orthorhombic Sc₃Fe₂RuSi₃ in #38, -1.2% (001) biaxial strain by PBEsol+DMFT => largest local d moment surviving at long times in the paramagnet 0.376 μ_B, largest instantaneous d-electron local moment 1.740 μ_B, mass enhancement m*/m 1.502
Pt2VMo2Se10 in P-3m1 by PBEsol+DMFT => largest local d moment surviving at long times in the paramagnet 1.198 μ_B, largest instantaneous d-electron local moment 2.111 μ_B, mass enhancement m*/m 1.882
trigonal Co₃CuAg₄ in #156 by PBEsol+DMFT => largest local d moment surviving at long times in the paramagnet 1.511 μ_B, largest instantaneous d-electron local moment 1.836 μ_B, mass enhancement m*/m 3.273
tetragonal Ru₄FeAl₃ in #123 by PBEsol+DMFT => largest local d moment surviving at long times in the paramagnet 2.304 μ_B, largest instantaneous d-electron local moment 2.622 μ_B, mass enhancement m*/m 1.635
triclinic FeRh₂S₄ in #2 by PBEsol+DMFT => largest local d moment surviving at long times in the paramagnet 0.835 μ_B, largest instantaneous d-electron local moment 1.754 μ_B, mass enhancement m*/m 1.965
hexagonal chromous sulfide (CrS) in #194, -1.2% (0001) biaxial strain by PBEsol+DMFT => largest local d moment surviving at long times in the paramagnet 2.715 μ_B, largest instantaneous d-electron local moment 3.124 μ_B
CrGa2 in P6/mmm by PBEsol+DMFT => largest local d moment surviving at long times in the paramagnet 3.107 μ_B, largest instantaneous d-electron local moment 3.474 μ_B
orthorhombic MnSn₂TaO₈ in #65 by PBEsol+DMFT => largest local d moment surviving at long times in the paramagnet 3.921 μ_B, largest instantaneous d-electron local moment 3.992 μ_B
SrNiPdSi in P-3m1 by PBEsol+DMFT => largest local d moment surviving at long times in the paramagnet 0.055 μ_B, largest instantaneous d-electron local moment 0.948 μ_B, mass enhancement m*/m 1.136
trigonal RbCoGaF₆ in #162 by PBEsol+DMFT => largest local d moment surviving at long times in the paramagnet 2.908 μ_B, largest instantaneous d-electron local moment 2.923 μ_B
TaCoRh6 in P4/mmm by PBEsol+DMFT => largest local d moment surviving at long times in the paramagnet 1.403 μ_B, largest instantaneous d-electron local moment 1.855 μ_B, mass enhancement m*/m 2.074
LuNiO3 in Pnma by PBEsol+DMFT => largest local d moment surviving at long times in the paramagnet 0.671 μ_B, largest instantaneous d-electron local moment 1.384 μ_B, mass enhancement m*/m 2.897
orthorhombic Mn₃Fe₂Co₂ in #69 by PBEsol+DMFT => largest local d moment surviving at long times in the paramagnet 3.341 μ_B, largest instantaneous d-electron local moment 3.555 μ_B
A15 V₃Al, +0.5% (001) biaxial strain by PBEsol+DMFT => largest local d moment surviving at long times in the paramagnet 0.436 μ_B, largest instantaneous d-electron local moment 1.938 μ_B, mass enhancement m*/m 1.400
tetragonal Ni₄Cu₃ in #139, +0.75% (001) biaxial strain by PBEsol+DMFT => largest local d moment surviving at long times in the paramagnet 0.290 μ_B, largest instantaneous d-electron local moment 1.014 μ_B, mass enhancement m*/m 2.125
triclinic Cu₂C₃S₃ in #2, at 6 GPa by PBEsol+DMFT => largest local d moment surviving at long times in the paramagnet 0.025 μ_B, largest instantaneous d-electron local moment 0.441 μ_B, mass enhancement m*/m 1.005